Calculated properties

crystal & symmetry & method & remark & result \\
\hline
Mg2GeSiN4 & P21 & PET-OMat-S (machine-learned potential) & - & Voigt–Reuss–Hill shear modulus 95.68 GPa; Young's modulus (Voigt–Reuss–Hill average) 238.4 GPa; maximum zone-centre vibrational frequency of the computational cell 878.7 1/cm; Hill-averaged Poisson ratio 0.246; longitudinal sound velocity v$_{l}$ (polycrystalline) 8.733 km/s; speed of sound (shear waves, polycrystal) 5.068 km/s \\
ordered InP$_{0.25}$As$_{0.5}$Sb$_{0.25}$ & Cmmm, no. 65 & PET-OMat-S (machine-learned potential) & - & Voigt–Reuss–Hill shear modulus 19.47 GPa; Young's modulus (Voigt–Reuss–Hill average) 52.36 GPa; Hill-averaged Poisson ratio 0.345; longitudinal sound velocity v$_{l}$ (polycrystalline) 3.558 km/s; speed of sound (shear waves, polycrystal) 1.732 km/s; θ$_{D}$ from elastic constants 199.8 K \\
Ti$_{3}$W$_{2}$Si$_{3}$ & P6$_{3}$/mcm, no. 193 & PET-MAD-S 1.6 (machine-learned potential) & - & Voigt–Reuss–Hill shear modulus 103.4 GPa; Young's modulus (Voigt–Reuss–Hill average) 260.9 GPa; C11 350.0 GPa; C12 145.9 GPa; C13 62.65 GPa; C33 403.5 GPa \\
ordered In$_{0.75}$Ga$_{0.25}$P$_{0.25}$As$_{0.5}$Sb$_{0.25}$ & Pm, no. 6 & MACE-MPA-0 (machine-learned potential) & - & Voigt–Reuss–Hill shear modulus 22.69 GPa; Young's modulus (Voigt–Reuss–Hill average) 59.52 GPa; maximum zone-centre vibrational frequency of the computational cell 313.2 1/cm; ΔE$_{mix}$ vs. Pmm2 In$_{4}$PAs$_{2}$Sb and Pmm2 Ga$_{4}$PAs$_{2}$Sb 7.812 meV/atom; Hill-averaged Poisson ratio 0.311; hardness (Vickers, empirical estimate) 3.427 GPa \\
SnGe$_{2}$O$_{6}$ & C2, no. 5 & PBE & - & Voigt–Reuss–Hill shear modulus 16.90 GPa; Young's modulus (Voigt–Reuss–Hill average) 42.56 GPa; maximum zone-centre vibrational frequency of the computational cell 849.8 1/cm; ΔE$_{mix}$ vs. P3121 SnO$_{2}$ and P3121 GeO$_{2}$ -7.956 meV/atom; Hill-averaged Poisson ratio 0.259; longitudinal sound velocity v$_{l}$ (polycrystalline) 3.502 km/s \\
HfTaSi & Pnma, no. 62 & PET-MAD-S 1.6 (machine-learned potential) & - & Voigt–Reuss–Hill shear modulus 100.8 GPa; Young's modulus (Voigt–Reuss–Hill average) 247.1 GPa; Hill-averaged Poisson ratio 0.226; longitudinal sound velocity v$_{l}$ (polycrystalline) 4.808 km/s; speed of sound (shear waves, polycrystal) 2.861 km/s; θ$_{D}$ from elastic constants 363.8 K \\
ordered Na$_{2}$Si$_{0.5}$Ge$_{0.5}$O$_{3}$ & Cm, no. 8 & SevenNet-l3i5 (machine-learned potential) & - & Voigt–Reuss–Hill shear modulus 29.84 GPa; Young's modulus (Voigt–Reuss–Hill average) 76.51 GPa; maximum zone-centre vibrational frequency of the computational cell 974.9 1/cm; ΔE$_{mix}$ vs. Cmc21 Na$_{2}$SiO$_{3}$ and Cmc21 Na$_{2}$GeO$_{3}$ 2.062 meV/atom; Hill-averaged Poisson ratio 0.282; longitudinal sound velocity v$_{l}$ (polycrystalline) 5.837 km/s \\
ordered PbTe$_{0.25}$Se$_{0.75}$ & R3m, no. 160 & PBE & - & Voigt–Reuss–Hill shear modulus 13.40 GPa; Young's modulus (Voigt–Reuss–Hill average) 35.09 GPa; C11 60.78 GPa; C12 22.40 GPa; C13 20.78 GPa; C33 35.85 GPa \\
Hf$_{3}$SeS$_{5}$ & P31m, no. 157 & PET-OMAD-S+D3(BJ) (machine-learned potential) & - & Voigt–Reuss–Hill shear modulus 33.17 GPa; Young's modulus (Voigt–Reuss–Hill average) 80.62 GPa; C11 137.6 GPa; C12 26.05 GPa; C13 18.00 GPa; C33 60.06 GPa \\
TiNb2MoSi8 & C222 & MACE-MPA-0 (machine-learned potential) & - & Voigt–Reuss–Hill shear modulus 128.2 GPa; Young's modulus (Voigt–Reuss–Hill average) 315.9 GPa; Hill-averaged Poisson ratio 0.232 \\
ordered Hf$_{0.5}$Ti$_{0.5}$MoO$_{4}$ & P2, no. 3 & MACE-MPA-0 (machine-learned potential) & - & Voigt–Reuss–Hill shear modulus 33.02 GPa; Young's modulus (Voigt–Reuss–Hill average) 92.20 GPa; maximum zone-centre vibrational frequency of the computational cell 704.0 1/cm; Hill-averaged Poisson ratio 0.396; longitudinal sound velocity v$_{l}$ (polycrystalline) 5.834 km/s; speed of sound (shear waves, polycrystal) 2.420 km/s \\
ordered Cs$_{0.75}$Rb$_{0.25}$Br$_{0.5}$I$_{0.5}$ & I4mm, no. 107 & PET-OMat-S (machine-learned potential) & - & Voigt–Reuss–Hill shear modulus 5.01 GPa; Young's modulus (Voigt–Reuss–Hill average) 13.05 GPa; maximum zone-centre vibrational frequency of the computational cell 72.88 1/cm; ΔE$_{mix}$ vs. P4/mmm Cs$_{2}$BrI and P4/mmm Rb$_{2}$BrI 3.566 meV/atom; Hill-averaged Poisson ratio 0.303; longitudinal sound velocity v$_{l}$ (polycrystalline) 2.076 km/s \\
Ba$_{2}$CaWO$_{6}$ & I4/m, no. 87 & PBEsol & - & Voigt–Reuss–Hill shear modulus 43.73 GPa; Young's modulus (Voigt–Reuss–Hill average) 117.3 GPa; C11 199.2 GPa; C12 84.58 GPa; C13 75.85 GPa; C33 239.0 GPa \\
cubic CsHgCl3 & Pm-3m & PET-MAD-S 1.6 (machine-learned potential) & - & Voigt–Reuss–Hill shear modulus 13.87 GPa; Young's modulus (Voigt–Reuss–Hill average) 36.26 GPa; C11 52.58 GPa; C12 20.84 GPa; C44 12.67 GPa; Hill-averaged Poisson ratio 0.308 \\
Li2PdH2 & Fmmm & PBE & doubtful: it relaxed to a cell whose proportions differ from the given one's by over 8% & Voigt–Reuss–Hill shear modulus 30.22 GPa; Young's modulus (Voigt–Reuss–Hill average) 74.37 GPa; C11 74.01 GPa; C12 32.32 GPa; C13 21.83 GPa; C33 118.2 GPa \\
ordered Hf$_{0.5}$Zr$_{0.5}$Br$_{2}$Cl$_{2}$ & P2, no. 3 & PET-MAD-S 1.6+D3(BJ) (machine-learned potential) & - & Voigt–Reuss–Hill shear modulus 7.37 GPa; Young's modulus (Voigt–Reuss–Hill average) 18.34 GPa; maximum zone-centre vibrational frequency of the computational cell 370.3 1/cm; ΔE$_{mix}$ vs. P2 HfZrCl$_{8}$ and P2 HfZrBr$_{8}$ -1.529 meV/atom; Hill-averaged Poisson ratio 0.244 \\